Calculated properties

Calculations on the band of the C-H stretch of CH bonded to two C and Ru (the lower in wavenumber of 2 such; one mode per cell) at the reacting site after the step RuCp2 → C10H9Ru* + H* (RuCp2 dissociates at a C-H bond of a ring) on Ir(111), with a quarter layer of O in fcc hollows (2×2) (1.0 nm² cell) with r2SCAN+rVV10 (remark: not checked against measurements; the product may have lower forms) yield an infrared band strength per cell for out-of-plane polarisation of 0.2 km/mol.
Calculations on the etch step (*Si)2(*SiH)Si• + BCl3(g) → (*Si)2(*SiH)SiCl + BCl2(g) (the dangling bond taking Cl from BCl3) on (2×1)-reconstructed Si(100) surface with each dimer atom capped by a single H (computational cell spanning 1.18 nm² in the surface plane) with r2SCAN+rVV10 yield a change Δp in the outward component of the cell's electric dipole moment from the starting surface to the activated complex of -0.37 e Å, a Hirshfeld (stockholder) charge of the reacting silicon atom in the activated complex of 0.09 e, a Hirshfeld (stockholder) charge of the reacting boron atom in the activated complex of 0.05 e, a Hirshfeld (stockholder) charge of the reacting chlorine atom in the activated complex of -0.02 e and a post-reaction outward dipole of the simulation cell minus that of the pre-reaction surface (any gas-phase product excluded) of -0.12 e Å.